Computed values

| crystal | symmetry | system | theory | remark | result |
|---|---|---|---|---|---|
| InGaZnO4 | P2/m, No. 10 | nearest-neighbor Si_Ga–V_Zn pair, Ga and Zn ordered in rows, charge 0, spin 1/2, about C1 symmetry, nucleus: Zn with 4 O at 1.97 to 1.99 Å, 1.99 Å from the atom with the most spin | DD-PBE0 on HSE06 geometries | this charge is never the stable one; the isotropic part lacks core polarization | isotropic part of the zinc-67 hyperfine coupling -15.6 MHz; ⁶⁷Zn anisotropic hyperfine constant b (A∥ = a + 2b) -1.10 MHz |
| methylated amorphous SiO2 with 2.8 × 10¹⁴ Si-CH3/cm² and 1.4 × 10¹⁴ OH/cm² (SiOCH model) | - | reaction O-H* + Hf(MeCp)2Me(OMe) → O-Hf(MeCp)2Me* + MeOH (Hf(MeCp)2Me(OMe) = methoxo(methyl)bis(methylcyclopentadienyl)hafnium), 1.45 nm² surface unit cell, gas-phase pressure of 10 Pa | transition-state theory on rev-vdW-DF2//r²SCAN+rVV10 | this method missed its lab check on sticking probabilities; one patch of a glass that a learned potential made; the slab may have a lower form | activation energy of the reaction from the adsorbed state, from the local Arrhenius slope at 250 °C 0.49 eV; log10 of the forward rate constant from the adsorbed state (s⁻¹) at 250 °C 7.3; lg(k_rev/s⁻¹), T = 250 °C 12.2; log10 of the reactive uptake coefficient at 250 °C -4.5 |
| amorphous indium gallium zinc oxide with an atomic ratio of In:Ga:Zn = 3:1:1 | - | In atom (bonded to 5 O; 2.06 Å from the defect) at an O vacancy (charge 0; the missing O was bonded to 3 In and 1 Ga; nearest metals In at 2.1 Å, In at 2.1 Å, Ga at 2.2 Å, In at 2.4 Å and In at 2.6 Å) | LAK on r²SCAN geometries | such values missed their lab check, which had only other elements; a learned potential made the glass; it may ionize in a larger cell | ¹¹⁵In NQCC (C_Q) -199 MHz |
| 3C-SiC (F-43m) with P on 3.7% of the C sites (1.8×10²¹ cm⁻³) | - | periodic array of neutral dopants, at the undoped r2SCAN lattice | DFT (r2SCAN) | the same calculation in HSE06 missed its lab check | Δm*_opt/m*_opt due to SOC (rigid-band undoped host, same electron count) 0.0 % |
| polar Pca2₁ HfO2 with cation-site Y and anion-site F fractions of 6.25% and 3.12% respectively | - | fully relaxed at zero stress, one Hf30Y2O62F2 special quasirandom structure, uniform switching path that exchanges the polar and spacer layers | DFT-PBEsol | the same calculation in r2SCAN+rVV10 missed its lab check; another path to the same state is lower; real films switch at far lower fields | E_c,int from the path's maximum slope, forward direction 16.8 MV/cm; intrinsic coercive field from max. dE/dP along the path, backward switching 11.6 MV/cm |
| Si at the (11-22)[1-100] symmetric tilt grain boundary of hcp Ru | - | replacing the most tightly squeezed ruthenium atom, one solute atom for every 0.95 nm² | DFT (r2SCAN) | this method missed its lab check | solute segregation energy, referenced to a substitutional site in bulk Ru (negative values favour segregation) -0.11 eV |
| partially Cl-substituted Si(100)-(2×1) with one OH and one H per dimer and all OH on the same side of the row, 0.8 OH nm⁻² exchanged for Cl | - | removal of one surface atom as SiCl(g), surface area of 1.18 nm² per cell | r²SCAN+rVV10 | not checked against measurements; an upper bound | energy of removal at the most favourable site found, using surface ligands where any are needed 6.20 eV |
| the (11-25)[1-100] symmetric tilt grain boundary in hcp Re | - | - | RPBE | the same calculation in r2SCAN missed its lab check | GB energy 1.776 J m⁻² |